First-principles data

TASK run on interstitial H near the interface of Al2O3 on As-terminated In0.5Ga0.5As(001), defect 1.6 Å deep in In0.5Ga0.5As from its bottom As-terminated (001) face (interface 2, with Al2O3), +1 state bonded to 1 As, -1 state to 1 As (remark: one site in one model; not converged with the cell's size; the same calculation in HSE06 missed its lab check) finished: ε(+1/-1) − E_VBM, In0.5Ga0.5As = 0.52 eV
r2SCAN+rVV10 run on free-standing (010) slab of antipolar orthorhombic (Pbca) HfO2 with 4 cation layers, 10.0 x 5.2 x 5.0 Å reference cell for hkl, uncovered surfaces (remark: not checked against measurements; it may have no barrier to the lower form; only metastable) finished: mean QTAIM charge of the cations in cation plane 1 from the surface (top and bottom averaged) = 2.57 e, mean QTAIM charge of the cations in cation plane 2 from the surface (top and bottom averaged) = 2.65 e
r2SCAN run on wurtzite ZnO (P63mc), Al on Zn's site next to N on O's site, charge 0, Cs symmetry, local vibrational mode: the 3rd highest of 9 finished: mode kinetic energy fraction on the defect Al = 0.35, fraction of the mode's kinetic energy on an O atom 1.81 Å from the defect's Al (largest fraction among 3 such atoms) = 0.31, proportion of the vibrational mode's kinetic energy carried by an O neighbour 1.81 Å away from the Al of the defect (2nd greatest share of 3 such neighbours) = 0.16, proportion of the vibrational mode's kinetic energy carried by an O neighbour 1.81 Å away from the Al of the defect (3rd greatest share of 3 such neighbours) = 0.07, angle of the mode eigenvector to the crystallographic c axis at the defect's aluminum atom = 22 deg
transition-state theory on HSE06-D3(BJ)//r2SCAN+rVV10 run on amorphous Ta2O5 with 4.7 OH per nm², MoO2Cl2 adsorbed on a full inhibitor layer of trimethoxy(propyl)silane (bound by Si(nPr)(OMe)3 + H* → SiC5H13O2* + CH4O; 1.6 per nm²), less one molecule per cell,, 1.27 nm² cell, gas at 10 Pa (remark: not checked against measurements; one patch of a glass that a learned potential made; the slab has a lower form; with estimated vibrations) finished: log₁₀ of the equilibrium fractional surface coverage of the undissociated molecule at 400 °C, reactions excluded = -4.0
r2SCAN run on CaGa4 (I4/mmm, no. 139), cell and coordinates from the r²SCAN meta-GGA finished: mean Fermi velocity vF = 11.1 ×10⁵ m/s
rev-vdW-DF2//r2SCAN+rVV10 run on W(CO)6 adsorbate on a bare m-ZrO2(-111) slab, non-dissociative adsorption, θ = 0.75 nm⁻² (remark: not checked against measurements) finished: adsorption energy E_ads (negative = exothermic) = -1.04 eV
r2SCAN run on zinc monoselenide (F-43m, no. 216), Cu on Zn's site at the intrinsic stacking fault on (111), charge state -1 finished: QTAIM charge of Cu in the site adjacent to the fault plane = 0.42 e, dNN(Cu), site closest to fault plane = 2.409 Å, Bader charge on Cu in the bulk-like region far from the fault = 0.41 e, Cu nearest-neighbour distance far from the fault plane = 2.409 Å
r2SCAN run on interstitial O2 in amorphous In-Ga-O (In:Ga = 1:2), void-adjacent site average (remark: a learned potential made the glass; not checked against measurements, and a related check on crystals missed) finished: Ec − ε(-2/0) = 0.60 eV, Ec − ε(-1/0) = 0.76 eV, Ec − ε(-2/-1) = 0.44 eV